| crystal | space group | case | functional | ⟨mh*⟩ (HSE06) [m_0] |
|---|---|---|---|---|
| KCu2NbS4 | Ama2 | carriers: both | HSE06 with spin-orbit coupling where it matters, averaged at 300 K, over all directions | 1.35 |